MACE-MPA-0 (machine-learned potential) predicts that FeCo2Ni (Cmmm) ((001)-plane biaxial strain: -1.5%, cell clamped out of plane) has an energy relative to the unstrained cell of 6.637 meV/atom and a mean in-plane stress, positive in tension of -6.679 GPa.